Simulation summary

CaSn4Te5 [Imm2] by r2SCAN+rVV10 → bulk modulus 40 GPa
LiGaGe<sub>2</sub>Si<sub>5</sub>As<sub>2</sub> [P31m] by r2SCAN+rVV10 → bulk modulus 67 GPa
TaIr [P4/mmm] by GGA-PBEsol → bulk modulus 300 GPa
Cu<sub>2</sub>ZnGaSi<sub>2</sub>P<sub>3</sub>S<sub>3</sub> [P3<sub>1</sub>] by r²SCAN → bulk modulus 91 GPa
Ba<sub>7</sub>Cd<sub>2</sub>Zn<sub>4</sub>Hf<sub>4</sub>O<sub>21</sub> [Cm] by r²SCAN → bulk modulus 89 GPa
CrF3 [Cmcm] by r2SCAN+U → bulk modulus 45 GPa [measured: CrF3 (R-3c): bulk modulus = 29.2 GPa]
CdMn7In16O32 [C2] by r2SCAN+U → bulk modulus 156 GPa
YSc<sub>6</sub>Se<sub>8</sub> [Fm-3m] by GGA-PBEsol → bulk modulus 79 GPa
Mn<sub>3</sub>FeNi<sub>6</sub> [Cm] by r²SCAN → bulk modulus 171 GPa
Ag<sub>2</sub>FeSnS<sub>4</sub> [I-4] by r²SCAN → bulk modulus 60 GPa
Sc6Fe16Ga7 [Fm-3m] by r²SCAN → bulk modulus 118 GPa
NbGe<sub>2</sub> [Fddd] by r²SCAN → bulk modulus 147 GPa
HfTi<sub>4</sub>B<sub>4</sub>C<sub>3</sub> [P-3m1] by r²SCAN → bulk modulus 251 GPa
LiB [Fd-3m] by r²SCAN → bulk modulus 127 GPa [measured: LiB (P63/mmc): bulk modulus = 48 GPa]
Be<sub>2</sub>B<sub>2</sub>O<sub>5</sub> [Cmc2<sub>1</sub>] by r²SCAN → bulk modulus 176 GPa
TaSi<sub>2</sub>P<sub>4</sub> [P6<sub>3</sub>/mmc] by r2SCAN+D4 → bulk modulus 54 GPa